First-principles data

According to harmonic transition-state theory on r2SCAN+rVV10//rev-vdW-DF2, the surface reaction SiH2Cl2(ads) → SiH2Cl(ads) + Cl(ads) on Co/Si-terminated CoSi(100) initially covered with CO at 3.4 per nm² (periodic surface cell of 1.17 square nanometres) (remark: the same calculation in rev-vdW-DF2 missed its lab check on clean surfaces' barriers; the barrier may be too high, as the path starts above the reactants' lowest state; the slab's lower magnetic state isn't used) has a log10 of the forward rate constant in s⁻¹ (200 °C) of 6.1, a log10 of the forward rate constant in s⁻¹ (300 °C) of 7.3, a log10 of the forward rate constant in s⁻¹ (400 °C) of 8.1, a log10 of the backward rate constant in s⁻¹ (300 °C, per site at unit coverages) of 4.1 and a log10 of the reaction probability per collision from the gas (300 °C, if the layer doesn't block it) of 0.0.

According to harmonic transition-state theory on optB88-vdW//rev-vdW-DF2, the reaction Rh(CH2CHCHCH2)(Cp)* + O* → Rh(CH2CHCHCH2)* + cyclo[CH(O)CHCHCHCH]* on Rh(111) precovered with 10.2 O per nm² (periodic surface cell of 1.57 square nanometres) (remark: the same calculation in rev-vdW-DF2 missed its lab check on clean surfaces' barriers; an adsorbate's ring lies on the surface, and has nearly left its metal; the barrier may be too high, as the path starts above the reactants' lowest state; the barrier may be too low, as DFT didn't follow the whole path; DFT didn't follow the whole path; may be too fast, as any rise to the separated fragments isn't counted) has a log10 of the forward rate constant in s⁻¹ (200 °C, per site at unit coverages) of -5.7, a log10 of the forward rate constant in s⁻¹ (300 °C, per site at unit coverages) of -2.3 and a log10 of the forward rate constant in s⁻¹ (400 °C, per site at unit coverages) of 0.0.

At the harmonic transition-state theory on optB88-vdW//rev-vdW-DF2 level, the reaction Al(EtCp)(CH3)* → Al(CH3)* + (EtCp)* on Al-terminated NiAl(100) (remark: the same calculation in rev-vdW-DF2 missed its lab check on barriers; an adsorbate's ring lies on the surface, and has nearly left its metal) shows a log10 of the forward rate constant in s⁻¹ (200 °C) of 9.2, a log10 of the forward rate constant in s⁻¹ (300 °C) of 10.0 and a log10 of the forward rate constant in s⁻¹ (400 °C) of 10.6.

At the harmonic transition-state theory on r2SCAN+rVV10//rev-vdW-DF2 level, the elementary step CH3OH* → CH2OH* + H* on Mo(321) precovered with 2.4 cyclopentadienyl groups per nm² (periodic surface cell of 1.67 square nanometres) (remark: the same calculation in rev-vdW-DF2 missed its lab check on clean surfaces' barriers; the layer has a lower arrangement that the search missed) shows a log10 of the forward rate constant in s⁻¹ (200 °C) of 5.6, a log10 of the forward rate constant in s⁻¹ (300 °C) of 6.7, a log10 of the forward rate constant in s⁻¹ (400 °C) of 7.5 and a log10 of the backward rate constant in s⁻¹ (300 °C, per site at unit coverages) of 2.5.